Simulation summary

| Compound | System | Functional | Remark | Result |
|---|---|---|---|---|
| reaction Mo(PhEt)* → Mo* + PhEt* on Mo(110) precovered with 8.0 O per nm² | 1.12 nm² cell, PhEt: ethylbenzene | harmonic transition-state theory on r2SCAN+rVV10//rev-vdW-DF2 | the same calculation in rev-vdW-DF2 missed its lab check on clean surfaces' barriers; only an estimate, as no saddle converged | 200 °C forward rate constant, log10(k/s⁻¹) -9.4; 300 °C forward rate constant, log10(k/s⁻¹) -5.3; 400 °C forward rate constant, log10(k/s⁻¹) -2.4 |
| the reaction hfac* + H2O* → Hhfac* + OH* on Ir(111) | Hhfac: hexafluoroacetylacetone (enol), hfac: hexafluoroacetylacetonate | harmonic transition-state theory on RPBE//rev-vdW-DF2 | a lower minimum lies just before the saddle | log10 of the forward rate coefficient in s⁻¹ per surface site at 200 °C, for unit coverages of the reactants 8.2; log10 of the forward rate coefficient in s⁻¹ per surface site at 300 °C, for unit coverages of the reactants 8.8; log10 of the forward rate coefficient in s⁻¹ per surface site at 400 °C, for unit coverages of the reactants 9.2 |
| *CH2CH + *O → *C2H2 + *OH on Rh(111) | - | harmonic transition-state theory on r2SCAN+rVV10//rev-vdW-DF2 | the same calculation in rev-vdW-DF2 missed its lab check on barriers; a lower path, on which other bonds change too, may exist; the slab's lower magnetic state isn't used | log10 of the forward rate coefficient in s⁻¹ per surface site at 200 °C, for unit coverages of the reactants 1.1; log10 of the forward rate coefficient in s⁻¹ per surface site at 300 °C, for unit coverages of the reactants 3.2; log10 of the forward rate coefficient in s⁻¹ per surface site at 400 °C, for unit coverages of the reactants 4.7; log10 of the backward rate constant in site⁻¹ s⁻¹ at 300 °C and unit coverages 1.4 |
| reaction Ru(cymene)(tmm)* → Ru(CH2C(CH)CH2)(cymene)* + H* on Ru(0001) | cymene: p-cymene, tmm: trimethylenemethane | harmonic transition-state theory on RPBE//rev-vdW-DF2 | the path may rise further; only an estimate, as no saddle converged; the reactant is unbound in this method, so this means little | 200 °C forward rate constant, log10(k/s⁻¹) 13.0; 300 °C forward rate constant, log10(k/s⁻¹) 13.1; 400 °C forward rate constant, log10(k/s⁻¹) 13.1 |
| hydrogen loss from adsorbed SiH2N(CH3)2 (SiH2N(CH3)2* → SiHN(CH3)2* + H*) on the Si/Ti-terminated C54-TiSi2(131) slab with bulk axes a < b < c | - | harmonic transition-state theory on r2SCAN+rVV10//rev-vdW-DF2 | the same calculation in rev-vdW-DF2 missed its lab check on barriers | 200 °C forward rate constant, log10(k/s⁻¹) 5.3; 300 °C forward rate constant, log10(k/s⁻¹) 6.8; 400 °C forward rate constant, log10(k/s⁻¹) 7.9; log10 of the backward rate constant in site⁻¹ s⁻¹ at 300 °C and unit coverages 6.3 |
| Si2H6* → SiH3SiH2* + H* on Si-terminated CoSi2(111) with 16.1 Si/nm² preadsorbed | 1.12 nm² of surface per periodic cell | harmonic transition-state theory on r2SCAN+rVV10//rev-vdW-DF2 | the same calculation in rev-vdW-DF2 missed its lab check on clean surfaces' barriers | 200 °C forward rate constant, log10(k/s⁻¹) 7.8; 300 °C forward rate constant, log10(k/s⁻¹) 8.6; 400 °C forward rate constant, log10(k/s⁻¹) 9.1; log10 of the backward rate constant in site⁻¹ s⁻¹ at 300 °C and unit coverages -0.8; common logarithm of the reaction probability per molecule striking the surface from the gas at 300 °C -3.7 |
| reaction Ni(CH3C(O)CHC(CH2)O)(acac)* → Ni(acac)* + CH3C(O)CHC(CH2)O* on Si-terminated NiSi2(111) | acac: acetylacetonate | harmonic transition-state theory on rev-vdW-DF2 | this method missed its lab check on barriers; the barrier may be too low, as DFT didn't follow the whole path; the barrier may be far too high, as the path may not begin at the reactant's lowest pose | 200 °C forward rate constant, log10(k/s⁻¹) 6.0; 300 °C forward rate constant, log10(k/s⁻¹) 7.4; 400 °C forward rate constant, log10(k/s⁻¹) 8.3; log10 of the backward rate constant in site⁻¹ s⁻¹ at 300 °C and unit coverages 1.3 |